Relaxed structures from a DFT study of S on O's site near the interface of amorphous HfO2 on monolayer MoS2

They can include metastable forms and reference structures, such as a clean host or a free molecule. Learned potentials proposed many of the starting structures, and made any amorphous part.

A periodic cell (H8Hf46Mo16O95S33), relaxed in r2SCAN+rVV10:
198
Lattice="12.6898 0 0 0 10.9897 0 0 0 19.6023" pbc="T T T"
S 7.574 1.251 1.517
S 5.976 3.995 1.525
S 9.183 3.988 1.525
S 12.358 3.987 1.539
S 1.25 6.742 1.536
S 7.578 6.745 1.511
S 10.769 6.736 1.508
S 2.832 9.503 1.547
S 9.18 9.512 1.536
S 12.368 9.487 1.534
S 1.24 1.247 1.556
S 4.393 1.25 1.55
S 10.765 1.258 1.558
S 2.814 3.984 1.567
S 4.383 6.755 1.557
S 5.985 9.497 1.56
Mo 2.819 0.333 3.121
Mo 5.993 0.339 3.099
Mo 9.161 0.348 3.092
Mo 12.346 0.321 3.104
Mo 1.237 3.073 3.127
Mo 4.412 3.079 3.11
Mo 7.58 3.088 3.069
Mo 10.763 3.094 3.104
Mo 2.824 5.824 3.111
Mo 5.996 5.83 3.076
Mo 9.168 5.832 3.064
Mo 12.35 5.829 3.084
Mo 1.25 8.569 3.098
Mo 4.41 8.58 3.114
Mo 7.578 8.572 3.079
Mo 10.776 8.567 3.067
S 7.574 1.268 4.646
S 6.011 4.007 4.638
S 9.158 4.014 4.636
S 7.588 6.745 4.625
S 10.745 6.739 4.62
S 9.176 9.47 4.603
S 12.35 9.467 4.634
S 1.22 1.232 4.672
S 4.414 1.249 4.671
S 10.74 1.255 4.657
S 2.839 3.997 4.678
S 12.342 4.021 4.658
S 1.242 6.739 4.66
S 4.427 6.737 4.654
S 2.824 9.482 4.673
S 6.01 9.492 4.664
H 9.043 10.119 6.694
H 11.257 7.466 6.971
H 9.038 3.409 7.145
O 2.501 2.06 7.197
O 12.073 2.599 7.325
O 11.929 10.702 7.264
H 6.322 5.442 7.444
O 12.14 7.547 7.354
O 9.185 10.796 7.367
Hf 10.738 1.218 7.558
O 1.615 4.8 7.585
O 6.725 6.321 7.568
O 3.657 6.667 7.622
O 5.359 3.909 7.79
O 4.331 9.841 7.811
O 8.968 2.82 7.917
O 1.924 9.828 7.963
Hf 3.622 4.769 8.249
Hf 3.125 0.562 8.31
O 5.204 1.125 8.254
Hf 1.057 2.889 8.31
O 11.04 5.011 8.329
Hf 12.674 9.32 8.392
Hf 0.123 5.856 8.541
O 7.599 9.004 8.484
Hf 3.267 8.272 8.619
Hf 6.623 2.613 8.651
Hf 6.009 10.241 8.84
O 1.308 7.552 9.037
O 7.539 0.697 9.258
O 1.062 1.161 9.29
Hf 7.245 7.078 9.259
O 9.146 6.456 9.428
O 10.738 8.869 9.414
Hf 9.136 10.08 9.42
O 10.502 0.74 9.465
O 3.006 3.23 9.548
O 7.519 4.41 9.558
Hf 9.646 4.418 9.605
O 5.326 8.132 9.558
O 0.61 4.296 9.869
O 3.748 5.58 10.135
O 3.191 0.229 10.317
O 0.461 9.75 10.346
O 12.213 6.58 10.43
O 5.99 2.558 10.523
O 11.158 3.201 10.584
O 3.075 8.333 10.742
O 5.815 10.613 10.77
O 8.48 8.563 10.866
O 8.601 2.665 11.044
Hf 10.249 7.373 10.957
O 6.53 6.252 11.079
Hf 1.184 0.56 11.178
Hf 0.886 7.978 11.155
Hf 4.652 7.023 11.261
O 8.927 10.947 11.337
Hf 7.147 1.084 11.431
Hf 10.356 1.583 11.355
Hf 2.988 4.026 11.409
O 10.286 5.352 11.37
Hf 6.883 4.187 11.543
Hf 12.242 4.71 11.611
O 1.567 5.465 11.925
Hf 4.072 10.243 11.853
O 1.823 2.343 12.065
O 11.67 8.323 12.133
O 12.091 0.776 12.263
O 4.925 4.278 12.261
O 5.266 8.645 12.462
O 2.109 10.303 12.479
Hf 8.331 9.333 12.784
O 8.224 4.703 13.027
O 9.337 7.424 13.008
O 1.525 7.949 13.011
O 4.587 0.665 13.062
O 6.898 2.453 13.056
O 3.795 6.606 13.098
O 7.172 10.9 13.184
O 9.826 1.67 13.345
O 12.336 3.564 13.334
O 12.2 6.136 13.473
O 2.834 4.059 13.646
O 10 9.866 13.615
Hf 1.868 6.141 13.935
Hf 1.377 2.634 14.102
Hf 11.147 7.941 14.09
Hf 11.215 0.401 14.211
O 6.051 5.998 14.164
Hf 8.566 3.057 14.294
Hf 5.075 7.803 14.306
Hf 4.68 4.509 14.409
Hf 8.075 6.312 14.369
O 7.22 8.355 14.374
Hf 1.671 9.529 14.363
Hf 5.961 0.943 14.453
O 1.801 0.633 14.648
O 12.314 9.621 14.609
O 3.655 9.222 14.801
Hf 11.619 4.808 15.014
O 4.87 2.57 15.131
O 9.987 6.084 15.089
O 0.981 4.653 15.231
O 1.536 7.611 15.337
O 12.515 1.768 15.404
O 10.274 3.291 15.384
O 3.487 5.904 15.425
O 7.798 4.525 15.522
O 7.612 1.794 15.569
O 5.847 10.37 15.707
O 9.848 8.671 15.885
O 10.362 0.495 16.015
O 11.981 6.881 15.984
O 2.35 2.719 16.071
O 5.313 7.874 16.339
O 7.877 6.948 16.419
O 5.264 4.587 16.572
Hf 7.147 8.939 16.607
O 1.695 9.79 16.569
Hf 1.419 0.863 16.706
Hf 3.974 9.617 16.818
Hf 10.165 6.967 17.042
Hf 11.248 2.291 17.08
Hf 4.295 2.617 17.091
O 11.849 4.351 17.062
Hf 0.806 7.872 17.137
Hf 1.277 4.16 17.206
O 3.401 0.634 17.251
Hf 7.142 5.14 17.324
Hf 3.817 6.139 17.402
Hf 10.179 10.001 17.365
O 8.169 10.611 17.422
Hf 7.738 1.689 17.562
O 1.577 6.114 17.757
O 3.118 8.051 17.767
O 5.758 1.592 17.894
O 0.601 2.448 17.93
O 11.522 8.236 17.95
O 3.243 4.185 18.027
O 5.713 9.458 18.144
O 9.647 2.047 18.156
O 9.176 5.527 18.154
O 8.869 8.365 18.195
S 12.182 0.083 18.308
O 7.441 3.539 18.291
O 5.658 6.239 18.483
H 9.489 4.704 18.552
H 5.931 10.304 18.566
H 5.814 7.077 18.936
H 8.758 8.319 19.152

A periodic cell (H8Hf46Mo16O95S33), relaxed in r2SCAN+rVV10:
198
Lattice="12.6898 0 0 0 10.9897 0 0 0 19.6023" pbc="T T T"
S 4.347 1.071 1.55
S 7.528 1.081 1.541
S 5.934 3.826 1.53
S 9.133 3.83 1.544
S 12.3 3.828 1.54
S 1.189 6.579 1.536
S 10.706 6.584 1.537
S 2.774 9.328 1.549
S 1.183 1.075 1.555
S 10.709 1.073 1.574
S 2.763 3.812 1.557
S 4.339 6.581 1.554
S 7.529 6.566 1.553
S 5.938 9.314 1.571
S 9.105 9.337 1.581
S 12.288 9.316 1.555
Mo 2.766 0.162 3.118
Mo 5.938 0.162 3.109
Mo 9.103 0.174 3.126
Mo 12.298 0.153 3.117
Mo 1.186 2.906 3.12
Mo 4.359 2.906 3.104
Mo 7.528 2.918 3.087
Mo 10.714 2.928 3.108
Mo 2.769 5.655 3.101
Mo 5.942 5.654 3.093
Mo 9.118 5.663 3.098
Mo 12.295 5.667 3.093
Mo 1.189 8.404 3.103
Mo 4.354 8.405 3.118
Mo 7.517 8.396 3.119
Mo 10.709 8.405 3.104
S 5.949 3.827 4.647
S 1.178 1.071 4.675
S 4.356 1.078 4.669
S 7.511 1.099 4.666
S 10.699 1.099 4.669
S 2.786 3.833 4.664
S 9.113 3.838 4.654
S 12.297 3.857 4.651
S 1.193 6.573 4.659
S 4.363 6.562 4.654
S 7.528 6.562 4.654
S 10.701 6.571 4.651
S 2.768 9.313 4.673
S 5.939 9.32 4.683
S 9.111 9.305 4.653
S 12.3 9.31 4.653
H 9.065 10.125 6.707
H 11.289 7.508 6.958
H 9.06 3.423 7.143
O 2.551 2.1 7.185
O 12.097 2.621 7.324
O 11.973 10.73 7.263
O 12.166 7.583 7.356
O 9.227 10.801 7.378
H 6.363 5.471 7.455
Hf 10.769 1.232 7.551
O 1.654 4.834 7.569
O 6.772 6.345 7.586
O 3.702 6.694 7.617
O 5.406 3.949 7.811
O 4.381 9.881 7.794
O 8.994 2.852 7.931
O 1.971 9.866 7.953
O 5.264 1.159 8.243
Hf 3.66 4.8 8.248
Hf 3.179 0.598 8.294
Hf 1.094 2.919 8.277
O 11.079 5.042 8.331
Hf 0.033 9.357 8.39
Hf 0.161 5.895 8.517
O 7.654 9.029 8.491
Hf 3.316 8.311 8.592
Hf 6.672 2.646 8.654
Hf 6.063 10.268 8.823
O 1.351 7.586 9.018
O 7.594 0.723 9.275
O 1.101 1.195 9.26
Hf 7.287 7.109 9.269
O 10.79 8.902 9.432
Hf 9.183 10.108 9.436
O 10.539 0.773 9.468
O 9.192 6.484 9.451
O 5.373 8.166 9.532
O 3.045 3.268 9.551
O 7.564 4.443 9.573
Hf 9.684 4.45 9.605
O 0.662 4.327 9.846
O 3.758 5.625 10.132
O 3.24 0.291 10.299
O 0.515 9.79 10.343
O 12.262 6.605 10.421
O 6.042 2.584 10.528
O 11.206 3.227 10.561
O 3.117 8.385 10.706
O 5.865 10.637 10.753
O 8.524 8.597 10.88
Hf 10.3 7.409 10.965
Hf 1.218 0.627 11.15
O 8.64 2.698 11.058
O 6.551 6.274 11.076
Hf 0.953 8.007 11.133
Hf 4.684 7.074 11.244
Hf 7.184 1.104 11.431
Hf 10.386 1.622 11.358
Hf 3.01 4.086 11.401
O 10.354 5.382 11.382
O 8.988 10.978 11.365
Hf 6.914 4.22 11.55
Hf 12.292 4.724 11.554
Hf 4.127 10.29 11.839
O 1.57 5.532 11.931
O 1.786 2.444 12.044
O 11.751 8.347 12.136
O 12.121 0.83 12.249
O 4.944 4.268 12.257
O 5.296 8.673 12.417
O 2.165 10.392 12.43
Hf 8.374 9.359 12.807
O 4.659 0.741 13.005
O 8.293 4.733 13.022
O 9.439 7.464 12.991
O 1.649 8.006 12.97
O 6.94 2.496 13.069
O 3.869 6.597 13.084
O 7.217 10.94 13.195
O 9.869 1.721 13.367
O 12.314 3.701 13.357
O 2.823 4.144 13.656
O 12.32 6.302 13.666
O 10.022 9.857 13.754
Hf 1.901 6.213 13.945
Hf 1.368 2.735 14.092
Hf 11.248 8.034 14.092
Hf 11.264 0.429 14.207
O 6.124 5.997 14.153
O 7.242 8.33 14.239
Hf 8.569 3.088 14.288
Hf 5.168 7.827 14.282
Hf 1.768 9.616 14.282
Hf 5.984 1.018 14.44
Hf 4.698 4.583 14.391
Hf 8.16 6.363 14.36
O 12.415 9.724 14.508
O 1.826 0.757 14.581
O 3.759 9.282 14.647
Hf 11.597 4.906 15.044
O 4.863 2.631 15.104
O 10.124 6.352 15.154
O 0.962 4.771 15.287
O 1.485 7.699 15.316
O 12.525 1.863 15.369
O 10.279 3.379 15.402
O 3.528 5.998 15.424
O 7.9 4.587 15.525
O 7.637 1.839 15.624
O 5.874 10.506 15.74
O 10.5 0.576 16.033
O 2.313 2.836 16.088
O 5.334 7.983 16.331
O 9.231 9.129 16.291
O 7.868 6.992 16.354
O 11.798 7.627 16.428
O 1.931 9.899 16.378
O 5.317 4.63 16.557
Hf 1.473 0.926 16.655
Hf 4.029 9.731 16.73
Hf 7.132 9.06 16.773
Hf 11.249 2.396 16.977
Hf 4.285 2.74 17.071
O 11.844 4.449 17.054
Hf 0.996 8.117 17.143
O 3.44 0.774 17.204
Hf 1.248 4.241 17.247
Hf 9.888 7.418 17.221
Hf 7.216 5.226 17.324
Hf 3.849 6.225 17.407
Hf 7.695 1.775 17.631
O 1.576 6.215 17.71
O 3.145 8.141 17.713
Hf 10.011 10.468 17.682
O 0.46 2.421 17.867
O 7.984 10.733 17.857
O 5.753 1.824 17.983
O 3.233 4.279 18.022
S 12.613 10.487 18.145
O 9.806 1.647 18.174
O 9.192 5.729 18.167
O 5.486 9.787 18.19
O 7.745 3.626 18.274
O 5.673 6.235 18.472
O 7.647 8.077 18.488
H 5.668 10.695 18.48
O 10.354 8.714 18.591
H 9.574 5.009 18.677
H 6.074 7.069 18.79
H 7.775 8.647 19.254

A periodic cell (H8Hf46Mo16O95S33, charge +1, net moment 1 μB), relaxed in r2SCAN+rVV10:
198
Lattice="12.6898 0 0 0 10.9897 0 0 0 19.6023" pbc="T T T"
S 1.197 1.488 1.543
S 4.359 1.488 1.537
S 7.536 1.488 1.529
S 5.951 4.221 1.532
S 12.309 4.213 1.546
S 10.714 6.935 1.537
S 1.211 6.952 1.513
S 4.355 6.982 1.538
S 7.54 6.974 1.511
S 2.798 9.739 1.512
S 5.945 9.745 1.546
S 12.306 9.742 1.516
S 9.104 9.772 1.536
S 10.718 1.5 1.568
S 2.776 4.218 1.56
S 9.139 4.214 1.558
Mo 1.208 8.798 3.047
Mo 10.717 8.802 3.043
Mo 2.779 0.567 3.096
Mo 5.949 0.575 3.096
Mo 9.116 0.581 3.103
Mo 12.305 0.557 3.094
Mo 1.199 3.305 3.122
Mo 4.372 3.311 3.102
Mo 7.537 3.315 3.093
Mo 10.723 3.323 3.127
Mo 2.787 6.058 3.097
Mo 5.956 6.065 3.077
Mo 9.115 6.06 3.087
Mo 12.315 6.057 3.084
Mo 4.366 8.815 3.086
Mo 7.529 8.806 3.068
S 5.958 4.244 4.644
S 1.209 6.985 4.638
S 4.38 6.983 4.641
S 7.534 6.989 4.633
S 10.706 6.982 4.616
S 2.772 9.712 4.637
S 5.956 9.723 4.649
S 9.13 9.693 4.593
S 12.312 9.685 4.598
S 1.186 1.457 4.658
S 4.365 1.478 4.659
S 7.524 1.49 4.662
S 10.704 1.469 4.669
S 2.801 4.231 4.669
S 9.116 4.242 4.663
S 12.311 4.252 4.67
H 9.028 10.126 6.718
H 11.246 7.446 6.964
H 9.019 3.39 7.132
O 2.518 2.061 7.189
O 12.058 2.591 7.316
O 12.132 7.538 7.337
O 11.887 10.698 7.253
H 6.327 5.401 7.432
O 9.155 10.804 7.393
O 6.758 6.268 7.545
Hf 10.713 1.224 7.577
O 1.608 4.784 7.579
O 3.653 6.623 7.636
O 5.359 3.875 7.796
O 4.321 9.821 7.801
O 8.966 2.801 7.906
O 1.909 9.812 7.934
Hf 3.614 4.72 8.248
Hf 3.118 0.548 8.301
O 5.202 1.096 8.256
Hf 1.045 2.873 8.294
O 11.029 5.026 8.277
Hf 12.655 9.313 8.36
Hf 0.121 5.846 8.531
O 7.603 8.981 8.487
Hf 3.248 8.252 8.591
Hf 6.62 2.582 8.659
Hf 6.002 10.21 8.829
O 1.291 7.547 9.029
Hf 7.253 7.05 9.232
O 7.526 0.671 9.292
O 1.066 1.13 9.258
O 9.152 6.451 9.413
O 10.732 8.844 9.414
Hf 9.135 10.055 9.438
O 10.479 0.726 9.482
O 5.327 8.09 9.521
O 2.981 3.181 9.552
O 7.544 4.358 9.558
Hf 9.661 4.429 9.559
O 0.555 4.264 9.828
O 3.753 5.503 10.144
O 3.186 0.187 10.314
O 0.426 9.748 10.313
O 12.227 6.553 10.444
O 5.985 2.532 10.536
O 11.116 3.181 10.563
O 3.076 8.298 10.71
O 5.795 10.554 10.764
O 8.482 8.525 10.882
O 6.535 6.202 11.048
Hf 10.254 7.348 10.973
Hf 1.188 0.524 11.14
O 8.554 2.62 11.12
Hf 0.861 7.995 11.141
Hf 4.658 6.983 11.198
O 10.273 5.33 11.348
Hf 7.11 1.034 11.441
Hf 10.315 1.577 11.361
Hf 3.031 3.946 11.426
O 8.913 10.91 11.368
Hf 6.917 4.157 11.545
Hf 12.237 4.67 11.596
Hf 4.057 10.175 11.847
O 1.568 5.299 11.95
O 1.811 2.286 12.056
O 11.655 8.305 12.147
O 12.076 0.747 12.214
O 4.964 4.201 12.28
O 5.276 8.569 12.441
O 2.071 10.198 12.425
Hf 8.312 9.273 12.794
O 4.575 0.626 13.03
O 3.792 6.516 13.03
O 9.318 7.37 13.047
O 1.523 7.822 12.979
O 6.866 2.402 13.112
O 8.248 4.655 13.07
O 7.145 10.834 13.193
O 12.307 3.519 13.334
O 9.837 1.632 13.382
O 12.167 6.081 13.45
O 2.881 3.943 13.673
O 9.955 9.799 13.694
Hf 1.908 6.04 13.936
Hf 11.272 0.296 14.112
Hf 1.36 2.582 14.074
Hf 11.135 7.905 14.149
O 6.084 5.913 14.169
Hf 5.018 7.666 14.245
Hf 8.531 2.984 14.291
Hf 1.69 9.397 14.313
Hf 5.925 0.869 14.444
Hf 4.748 4.376 14.403
Hf 8.106 6.267 14.439
O 7.197 8.298 14.407
O 12.356 9.569 14.528
O 1.764 0.563 14.599
O 3.691 9.187 14.703
Hf 11.625 4.806 14.983
O 4.847 2.461 15.167
O 0.985 4.569 15.248
O 10.011 6.092 15.187
O 1.681 7.498 15.324
O 12.495 1.733 15.361
O 10.239 3.285 15.406
O 3.579 5.774 15.382
O 7.605 1.705 15.623
O 7.82 4.487 15.552
O 5.753 10.338 15.733
O 12.073 6.978 15.89
O 10.516 0.444 15.96
O 2.304 2.603 16.098
O 10.083 8.694 16.107
O 5.21 7.771 16.287
Hf 6.985 8.838 16.528
O 1.76 9.7 16.468
Hf 1.431 0.747 16.635
O 5.327 4.452 16.643
O 7.831 6.957 16.554
Hf 3.914 9.502 16.776
Hf 11.173 2.264 16.921
O 11.846 4.295 17.046
Hf 4.284 2.504 17.125
Hf 1.233 3.987 17.222
Hf 10.445 6.959 17.229
Hf 0.934 7.697 17.215
O 3.387 0.542 17.252
Hf 7.235 5.075 17.367
Hf 3.853 5.983 17.377
O 8.009 10.38 17.436
Hf 10.019 10.213 17.457
Hf 7.685 1.551 17.607
O 1.736 5.891 17.657
O 0.379 2.179 17.844
O 3.101 7.922 17.774
O 5.764 1.568 18.018
O 3.237 3.99 18.049
O 9.764 1.326 18.114
O 5.611 9.287 18.139
O 7.796 3.405 18.202
O 9.212 5.562 18.189
S 12.525 10.172 18.285
O 12.036 7.15 18.35
O 5.679 6.123 18.493
O 9.668 8.432 18.57
H 5.852 10.077 18.641
H 9.539 4.815 18.703
H 5.824 6.953 18.965
H 10.06 8.23 19.429

A periodic cell (H8Hf46Mo16O95S33, charge +1, net moment 1 μB), relaxed in r2SCAN+rVV10:
198
Lattice="12.6898 0 0 0 10.9897 0 0 0 19.6023" pbc="T T T"
S 7.516 1.012 1.548
S 5.92 3.757 1.525
S 9.12 3.767 1.541
S 12.289 3.761 1.535
S 1.173 6.52 1.539
S 10.69 6.527 1.542
S 1.171 1.003 1.556
S 4.336 0.999 1.55
S 10.692 1.001 1.574
S 2.748 3.745 1.552
S 4.322 6.513 1.553
S 7.518 6.508 1.553
S 5.93 9.241 1.579
S 12.273 9.243 1.583
S 2.76 9.258 1.556
S 9.092 9.268 1.614
Mo 2.754 0.094 3.12
Mo 5.926 0.093 3.113
Mo 9.089 0.11 3.138
Mo 12.285 0.088 3.122
Mo 1.173 2.839 3.115
Mo 4.346 2.838 3.099
Mo 7.515 2.852 3.085
Mo 10.702 2.863 3.102
Mo 2.754 5.586 3.097
Mo 5.929 5.584 3.087
Mo 9.104 5.597 3.098
Mo 12.282 5.6 3.09
Mo 1.178 8.336 3.117
Mo 4.34 8.336 3.122
Mo 7.502 8.328 3.136
Mo 10.696 8.337 3.127
S 5.935 3.759 4.641
S 9.101 3.77 4.649
S 12.285 3.79 4.645
S 4.35 6.487 4.648
S 1.167 1.007 4.675
S 4.344 1.013 4.669
S 7.493 1.037 4.671
S 10.691 1.041 4.669
S 2.773 3.765 4.659
S 1.18 6.499 4.661
S 7.512 6.485 4.658
S 10.689 6.495 4.659
S 2.759 9.248 4.681
S 9.094 9.241 4.673
S 12.291 9.249 4.669
S 5.92 9.253 4.692
H 9.023 10.162 6.685
H 11.319 7.47 6.957
O 2.522 2.027 7.142
H 9.041 3.407 7.101
O 12.133 2.617 7.326
O 12.2 7.548 7.347
O 12.016 10.724 7.281
H 6.357 5.483 7.43
O 9.241 10.827 7.351
Hf 10.81 1.224 7.522
O 1.675 4.8 7.557
O 6.703 6.38 7.584
O 3.712 6.721 7.554
O 5.421 3.955 7.755
O 4.399 9.86 7.797
O 8.989 2.875 7.917
O 1.991 9.82 7.955
Hf 3.688 4.832 8.182
Hf 3.174 0.554 8.277
O 5.245 1.167 8.262
Hf 1.14 2.886 8.265
O 11.132 5.017 8.328
O 7.616 9.082 8.448
Hf 0.056 9.323 8.394
Hf 0.194 5.882 8.485
Hf 3.353 8.281 8.623
Hf 6.656 2.663 8.651
Hf 6.044 10.302 8.857
O 1.396 7.539 9.011
Hf 7.248 7.171 9.239
O 7.59 0.762 9.268
O 1.156 1.173 9.277
O 9.159 6.484 9.341
O 10.547 0.793 9.444
O 10.765 8.917 9.367
Hf 9.173 10.151 9.393
O 3.109 3.261 9.472
Hf 9.659 4.443 9.543
O 7.539 4.445 9.563
O 5.348 8.169 9.581
O 0.819 4.302 9.939
O 3.703 5.67 10.056
O 3.272 0.186 10.281
O 12.231 6.606 10.337
O 0.549 9.72 10.342
O 6.041 2.617 10.545
O 11.223 3.241 10.467
Hf 10.251 7.402 10.831
O 3.115 8.31 10.777
O 8.5 8.633 10.8
O 5.922 10.654 10.805
O 8.676 2.737 11.042
O 6.578 6.315 11.062
Hf 1.004 7.903 11.123
Hf 1.26 0.546 11.151
O 9.006 0.028 11.34
Hf 10.419 1.659 11.321
Hf 2.838 4.114 11.266
O 10.299 5.387 11.312
Hf 4.665 6.973 11.31
Hf 7.216 1.167 11.429
Hf 6.899 4.274 11.536
Hf 12.239 4.732 11.515
O 1.501 5.696 11.91
Hf 4.157 10.262 11.851
O 1.958 2.33 12.009
O 11.724 8.317 12.013
O 12.139 0.801 12.22
O 4.88 4.464 12.173
O 5.319 8.65 12.412
O 2.199 10.331 12.465
Hf 8.336 9.4 12.732
O 9.388 7.497 12.887
O 8.278 4.829 13.024
O 1.498 8.003 13.047
O 4.685 0.701 13.05
O 6.978 2.59 13.071
O 12.517 3.62 13.111
O 7.273 0.036 13.207
O 3.816 6.668 13.191
O 9.94 1.848 13.371
O 2.732 4.215 13.596
O 9.99 9.918 13.674
O 12.231 6.312 13.858
Hf 11.196 8.126 13.875
Hf 1.362 2.729 13.999
Hf 1.789 6.188 13.99
Hf 11.277 0.472 14.159
O 6.105 6.061 14.18
O 7.254 8.404 14.236
Hf 8.648 3.222 14.274
Hf 4.633 4.668 14.323
Hf 5.174 7.896 14.293
Hf 1.725 9.582 14.321
Hf 6.023 1.089 14.429
Hf 8.148 6.466 14.359
O 12.348 9.712 14.545
O 1.793 0.703 14.557
O 3.708 9.275 14.708
O 4.864 2.718 15.025
O 10.057 6.795 15.239
O 12.515 1.871 15.294
O 10.409 3.718 15.424
O 0.855 4.784 15.407
O 1.387 7.667 15.409
O 7.98 4.712 15.532
O 3.43 5.919 15.483
O 7.685 1.983 15.621
Hf 11.569 5.415 15.628
O 5.876 10.565 15.736
O 10.487 0.682 15.982
O 2.313 2.813 16.042
O 5.344 8.046 16.331
O 9.207 9.278 16.314
O 7.817 7.103 16.393
O 1.883 9.884 16.467
Hf 1.495 0.921 16.568
O 5.338 4.677 16.563
Hf 7.113 9.139 16.78
Hf 4.018 9.729 16.752
Hf 11.265 2.5 16.885
O 11.837 7.121 16.938
Hf 4.306 2.738 17.001
O 3.454 0.774 17.145
Hf 1.3 4.145 17.306
Hf 7.206 5.305 17.313
Hf 9.802 7.576 17.321
Hf 1.066 7.986 17.272
O 11.93 4.404 17.397
Hf 3.853 6.149 17.435
Hf 7.678 1.912 17.627
Hf 9.924 10.668 17.627
O 3.158 8.104 17.73
O 0.461 2.242 17.801
O 1.704 6.103 17.803
O 5.747 1.849 17.948
O 7.936 10.865 17.873
O 3.283 4.173 18.047
O 9.279 5.728 18.015
O 9.817 1.779 18.107
O 5.521 9.755 18.2
S 12.516 10.18 18.18
O 7.692 3.731 18.328
O 5.69 6.305 18.479
O 7.92 8.18 18.488
H 9.679 5.073 18.597
O 10.464 8.986 18.612
H 5.715 10.635 18.558
H 5.964 7.126 18.914
H 8.05 8.726 19.275
